Computed values

Formula, System, Functional, Remark, Result
"m-HfO2 (001) slab in vacuum (P21/c, 6 cation layers)", "26 Å² surface cell, 1 × (one O swapped for 2 Cl) on each of the top and bottom faces", LDA on r2SCAN+rVV10 geometries, not checked against measurements, "surface formation energy (mean of both faces, relative to the crystal and free HCl and H2O at 0 K) 0.73 J/m2; total energy referenced to the monoclinic (P21/c) bulk crystal and isolated HCl and H2O at T = 0 K 200.9 meV per cation; ΔE per O → 2 Cl exchange vs. the bare slab (HCl in, H2O out, negative if favorable) -2.066 eV; magnitude of the vacuum-level step across the film 0.00 eV"
"m-Hf0.5Zr0.5O2 (-101) slab in vacuum (P21/c, 8 cation layers)", "alternating Hf and Zr planes, 1 NH3 adsorbed per 35 Å² cell on each surface", PBEsol on r2SCAN+rVV10 geometries, not checked against measurements, "surface formation energy (mean of both faces, relative to the crystal and free NH3 at 0 K) 0.91 J/m2; energy with respect to the bulk monoclinic (P21/c) phase and isolated NH3 at 0 K 248.2 meV per cation; ΔE_ads per NH3 vs. the bare slab (exothermic if negative) -1.082 eV"
"m-ZrO2 (110) slab in vacuum (P21/c, 5 cation layers)", before adsorption, r2SCAN+rVV10, not checked against measurements, surface formation energy (mean of both faces) 1.91 J/m2; energy with respect to the bulk monoclinic (P21/c) phase 918.5 meV per cation; magnitude of the vacuum-level step across the film 0.03 eV